Calculated properties

According to r²SCAN with a full core hole, an O atom (neighbours Ga at 1.84 Å (which has 4 O), Zn at 1.89 Å (4 O), Zn at 1.96 Å (4 O)) in InGaZnO4 (amorphous, low density, 5.53 g/cm³) (defect-free, melt-quenched sample 1, broadened by 1 eV, energy scale aligned to the experimental peak of ZnO) (remark: not checked against measurements; a learned potential made the glass) has an O K-edge XANES peak height (absolute cross section, peak 1 of 2) of 1.21 Mb and an O K-edge absorption cross section at the 2nd of 2 peaks of 0.75 Mb.